Simulation summary

[PBEsol+DMFT] tetragonal MoWNbTa (I4/mmm), -1.5% biaxial strain in the (001) plane: calculated electronic band gap = 0.00 eV
[DFT-r2SCAN] tetragonal Au6PdCd (I4/mmm) (remark: without LO-TO splitting): highest optical phonon frequency at Γ = 155 1/cm